B2GP-PLYP-D3(BJ)//ωB97X-D3(BJ) run on gas-phase reaction e + BaO → Ba⁺ + O + 2e (remark: not checked against measurements) finished: thermochemical threshold at 0 K = 10.69 eV
r2SCAN-D4//ωB97X-D3(BJ) run on gas-phase ion-pair formation e⁻ + ZrCl4(NCMe) → ZrCl4⁻ + MeCN⁺ + e⁻, NCMe: acetonitrile (remark: not checked against measurements) finished: thermochemical threshold at 0 K = 10.87 eV
ωB97M-V//ωB97X-D3(BJ) run on gas-phase ion-pair formation e⁻ + TiF4(NHMe2) → TiF3(NHMe2)⁺ + F⁻ + e⁻ (remark: not checked against measurements) finished: thermochemical threshold at 0 K = 8.89 eV
PBE0-D3(BJ)//ωB97X-D3(BJ) run on SiH3⁺ + H + 2e⁻ channel in electron ionization of gaseous SiH4 (remark: not checked against measurements) finished: thermochemical threshold at 0 K = 11.93 eV
B2GP-PLYP-D3(BJ)//ωB97X-D3(BJ) run on gas-phase reaction e + GeH2(C2H4) → GeH(C2H4) + H⁺ + 2e (remark: not checked against measurements) finished: thermochemical threshold at 0 K = 16.40 eV
PBE0-D3(BJ)//ωB97X-D3(BJ) run on reaction C5F10O(g) + e⁻ → (CF3)2CFC(O)CF2⁻(g) + F(g), parent molecule: perfluoro(3-methyl-2-butanone) (remark: not checked against measurements) finished: thermochemical threshold at 0 K = 2.08 eV
B2GP-PLYP-D3(BJ)//ωB97X-D3(BJ) run on dissociation of an isolated TiCl3(OSiH3) molecule into TiCl2(OSiH3) and Cl⁻ upon capture of a free electron (remark: not checked against measurements) finished: thermochemical threshold at 0 K = 0.60 eV
r2SCAN-D4//ωB97X-D3(BJ) run on dissociation of an isolated ZnH(NH2) molecule into Zn(NH2) and H⁻ upon capture of a free electron (remark: not checked against measurements) finished: thermochemical threshold at 0 K = 2.72 eV
CCSD(T)//ωB97X-D3(BJ) run on formation of the SiH2Cl⁺/I⁻ ion pair in electron collisions with free SiH2ClI molecules (remark: not checked against measurements) finished: thermochemical threshold at 0 K = 8.03 eV
B2GP-PLYP-D3(BJ)//ωB97X-D3(BJ) run on gas-phase dissociative ionization e⁻ + HfEt(NMe2)2 → Hf(NMe2)2⁺ + C2H5 + 2 e⁻ (remark: not checked against measurements) finished: thermochemical threshold at 0 K = 8.40 eV
r2SCAN-D4//ωB97X-D3(BJ) run on formation of C3H5⁻ (allyl anion) and neutral Ag by DEA to gaseous Ag(allyl) (remark: not checked against measurements) finished: thermochemical threshold at 0 K = 0.82 eV
r2SCAN-D4//ωB97X-D3(BJ) run on CO⁺ + GeH2 + 2e⁻ fragmentation channel of gas-phase GeH2(CO) under electron impact (remark: not checked against measurements) finished: thermochemical threshold at 0 K = 14.89 eV
ωB97M-V//ωB97X-D3(BJ) run on the gas-phase dissociative electron attachment e⁻ + MoCl2Br → MoClBr + Cl⁻ (remark: not checked against measurements) finished: thermochemical threshold at 0 K = 0.32 eV
PBE0-D3(BJ)//ωB97X-D3(BJ) run on dissociation of an isolated ZnClBr molecule into ZnBr and Cl⁻ upon capture of a free electron (remark: not checked against measurements) finished: thermochemical threshold at 0 K = 0.76 eV
PBE0-D3(BJ)//ωB97X-D3(BJ) run on the gas-phase ion-pair formation e⁻ + MgH(tBu) → MgH⁻ + tBu⁺ + e⁻ (remark: not checked against measurements) finished: thermochemical threshold at 0 K = 7.78 eV
ωB97M-V//ωB97X-D3(BJ) run on dissociation of an isolated WCl(NH2) molecule into W(NH2) and Cl⁻ upon capture of a free electron (remark: not checked against measurements; a ground state's spin is unsure) finished: thermochemical threshold at 0 K = 0.92 eV
r2SCAN-D4//ωB97X-D3(BJ) run on gas-phase dissociative ionization e⁻ + Ru(C2Me2)(CO)4 → Ru(C2Me2)(CO)3⁺ + CO + 2 e⁻, C2Me2: 2-butyne (remark: not checked against measurements) finished: thermochemical threshold at 0 K = 8.53 eV
r2SCAN-D4//ωB97X-D3(BJ) run on gas-phase ion-pair formation e⁻ + GeMe3F → GeMe2F⁺ + CH3⁻ + e⁻ (remark: not checked against measurements) finished: thermochemical threshold at 0 K = 10.43 eV
r2SCAN-D4//ωB97X-D3(BJ) run on the gas-phase ion-pair formation e⁻ + Si(CF3)Cl → SiCl⁺ + CF3⁻ + e⁻ (remark: not checked against measurements) finished: thermochemical threshold at 0 K = 8.66 eV
ωB97M-V//ωB97X-D3(BJ) run on the gas-phase dissociative electron attachment e⁻ + Ga(AsH3) → Ga⁻ + AsH3 (remark: not checked against measurements; an atom's spin-orbit lowering may be too small) finished: thermochemical threshold at 0 K = -0.09 eV
r2SCAN-D4//ωB97X-D3(BJ) run on gas-phase dissociative electron attachment e⁻ + MoO2Cl2(SMe2) → MoOCl2(SMe2)⁻ + O (remark: not checked against measurements) finished: thermochemical threshold at 0 K = 4.29 eV
PBE0-D3(BJ)//ωB97X-D3(BJ) run on the gas-phase dissociative ionization e⁻ + Sr(OH)2 → Sr(OH) + OH⁺ + 2 e⁻ (remark: not checked against measurements) finished: thermochemical threshold at 0 K = 17.21 eV
ωB97M-V//ωB97X-D3(BJ) run on the gas-phase dissociative ionization e⁻ + Sn(NEtMe)4 → Sn(NEtMe)3⁺ + NEtMe + 2 e⁻ (remark: not checked against measurements) finished: thermochemical threshold at 0 K = 8.54 eV
PBE0-D3(BJ)//ωB97X-D3(BJ) run on the gas-phase dissociative ionization e⁻ + RhH2Cl → RhH2 + Cl⁺ + 2 e⁻ (remark: not checked against measurements; a species has a lower, rearranged form) finished: thermochemical threshold at 0 K = 16.07 eV